Simulation summary

- orthorhombic Ca2Sn, holes: HSE06 + spin-orbit coupling Seebeck coefficient α for a doping density of 1e+21/cm³ at room temperature 8 μV/K
- Bi2ZnF8 (C2/m, no. 12), holes: HSE06 + spin-orbit coupling Seebeck coefficient α for a doping density of 1e+18/cm³ at room temperature 653 μV/K, Seebeck coefficient α for a doping density of 1e+19/cm³ at room temperature 454 μV/K, Seebeck coefficient α for a doping density of 1e+20/cm³ at room temperature 259 μV/K, Seebeck coefficient α for a doping density of 1e+21/cm³ at room temperature 86 μV/K
- Ba(IO3)2 (C2/c, no. 15), holes: HSE06 + spin-orbit coupling Seebeck coefficient α for a doping density of 1e+18/cm³ at room temperature 657 μV/K, Seebeck coefficient α for a doping density of 1e+19/cm³ at room temperature 459 μV/K, Seebeck coefficient α for a doping density of 1e+20/cm³ at room temperature 263 μV/K, Seebeck coefficient α for a doping density of 1e+21/cm³ at room temperature 94 μV/K
- MgTiIrGa (F-43m, no. 216), n-type carriers: HSE06 + spin-orbit coupling Seebeck coefficient α for a doping density of 1e+18/cm³ at room temperature -682 μV/K, Seebeck coefficient α for a doping density of 1e+19/cm³ at room temperature -484 μV/K, Seebeck coefficient α for a doping density of 1e+20/cm³ at room temperature -289 μV/K, Seebeck coefficient α for a doping density of 1e+21/cm³ at room temperature -123 μV/K
- rhombohedral GeTe, n-type carriers: HSE06 + spin-orbit coupling Seebeck coefficient α for a doping density of 1e+18/cm³ at room temperature -413 μV/K, Seebeck coefficient α for a doping density of 1e+19/cm³ at room temperature -222 μV/K, Seebeck coefficient α for a doping density of 1e+20/cm³ at room temperature -88 μV/K, Seebeck coefficient α for a doping density of 1e+21/cm³ at room temperature -66 μV/K
- beta-Na2S2, n-type carriers: HSE06 + spin-orbit coupling Seebeck coefficient α for a doping density of 1e+21/cm³ at room temperature -22 μV/K
- SrZnSi (P63/mmc, no. 194), n-type carriers: r²SCAN + spin-orbit coupling (remark: The undoped crystal's own electrons and holes change the coefficient by 10 μV/K or more up to 10²¹ per cm³ at 300 K, up to 10²¹ at 600 K and up to 10²¹ at 900 K, and the second set's often at heavier doping and lower temperature too. Those values hang on the overlap, and on giving electrons and holes the same relaxation time. r2SCAN can close a real gap. HSE06 gives these bands no gap) Seebeck coefficient α for a doping density of 1e+18/cm³ at room temperature -8 μV/K, Seebeck coefficient α for a doping density of 1e+19/cm³ at room temperature -8 μV/K, Seebeck coefficient α for a doping density of 1e+20/cm³ at room temperature -9 μV/K
- LuAl3C3 (P63/mmc, no. 194), holes: r²SCAN + spin-orbit coupling (remark: The undoped crystal's own electrons and holes change the coefficient by 10 μV/K or more up to 10¹⁹ per cm³ at 600 K and up to 10²⁰ at 900 K, and the second set's often at heavier doping and lower temperature too. Those values, of which some even have their sign reversed, hang on the gap, and on giving electrons and holes the same relaxation time. r2SCAN usually makes a gap too narrow. HSE06 gives these bands a gap of 0.70 eV) Seebeck coefficient α for a doping density of 1e+21/cm³ at room temperature 38 μV/K
- LaHBr2 (P63/mmc, no. 194), n-type carriers: HSE06 + spin-orbit coupling Seebeck coefficient α for a doping density of 1e+18/cm³ at room temperature -498 μV/K, Seebeck coefficient α for a doping density of 1e+19/cm³ at room temperature -302 μV/K, Seebeck coefficient α for a doping density of 1e+20/cm³ at room temperature -134 μV/K, Seebeck coefficient α for a doping density of 1e+21/cm³ at room temperature -75 μV/K
- CuCoZrS4 (Imma, no. 74), holes: HSE06 + spin-orbit coupling Seebeck coefficient α for a doping density of 1e+18/cm³ at room temperature 519 μV/K, Seebeck coefficient α for a doping density of 1e+19/cm³ at room temperature 327 μV/K, Seebeck coefficient α for a doping density of 1e+20/cm³ at room temperature 166 μV/K, Seebeck coefficient α for a doping density of 1e+21/cm³ at room temperature 49 μV/K
- O1-NiO2 (P-3m1, no. 164), holes: HSE06 + spin-orbit coupling Seebeck coefficient α for a doping density of 1e+18/cm³ at room temperature 751 μV/K, Seebeck coefficient α for a doping density of 1e+19/cm³ at room temperature 552 μV/K, Seebeck coefficient α for a doping density of 1e+20/cm³ at room temperature 354 μV/K, Seebeck coefficient α for a doping density of 1e+21/cm³ at room temperature 158 μV/K
- Ba2AuInO4 (P4/mmm), holes: HSE06 + spin-orbit coupling Seebeck coefficient α for a doping density of 1e+19/cm³ at room temperature 320 μV/K, Seebeck coefficient α for a doping density of 1e+20/cm³ at room temperature 124 μV/K, Seebeck coefficient α for a doping density of 1e+21/cm³ at room temperature 41 μV/K
- cubic La2O3 (Ia-3), electrons: HSE06 + spin-orbit coupling Seebeck coefficient α for a doping density of 1e+21/cm³ at room temperature 2 μV/K
- BaSrPdO3 (C2/m, no. 12), holes: HSE06 + spin-orbit coupling Seebeck coefficient α for a doping density of 1e+18/cm³ at room temperature 712 μV/K, Seebeck coefficient α for a doping density of 1e+19/cm³ at room temperature 514 μV/K, Seebeck coefficient α for a doping density of 1e+20/cm³ at room temperature 318 μV/K, Seebeck coefficient α for a doping density of 1e+21/cm³ at room temperature 134 μV/K
- Sr5Nb4O15 (P-3c1, no. 165), n-type carriers: r²SCAN + spin-orbit coupling Seebeck coefficient α for a doping density of 1e+18/cm³ at room temperature -584 μV/K, Seebeck coefficient α for a doping density of 1e+19/cm³ at room temperature -388 μV/K, Seebeck coefficient α for a doping density of 1e+20/cm³ at room temperature -217 μV/K, Seebeck coefficient α for a doping density of 1e+21/cm³ at room temperature -133 μV/K
- CaBi2O5 (Cmcm), electrons: r²SCAN + spin-orbit coupling (remark: The undoped crystal's own electrons and holes change the coefficient by 10 μV/K or more up to 10²¹ per cm³ at 300 K, up to 10²¹ at 600 K and up to 10²¹ at 900 K, and the second set's often at heavier doping and lower temperature too. Those values hang on the overlap, and on giving electrons and holes the same relaxation time. r2SCAN can close a real gap. HSE06 gives these bands no gap) Seebeck coefficient α for a doping density of 1e+20/cm³ at room temperature -2 μV/K